Calculated properties

Task: estimate the r2SCAN on HSE06 geometries result for the lithium–sulfur complex (Li(Ga)–S(N)) in gallium mononitride (charge +1, spin 1, about Cs symmetry, nucleus: Ga with 4 N at 1.93 to 1.94 Å, 1.94 Å from the atom with the most spin, mean of 4 alike) (remark: the isotropic part lacks core polarization; in a test radical the isotropic part was over 25% off the all-electron value).
Answer: Fermi contact term for ⁶⁹Ga -51.5 MHz and anisotropic part (A∥ − a_iso)/2 of the ⁶⁹Ga hyperfine interaction 0.86 MHz